Calculations on TiRuNi3Al3 (space group Amm2) (-1.6% uniaxial strain along [100]) with DFT-r2SCAN yield a density of states within about 0.2 eV of the Fermi level of 0.616 states/eV per atom, an energy relative to the unstrained cell of 2.646 meV/atom and a uniaxial stress, positive in tension of -3.905 GPa.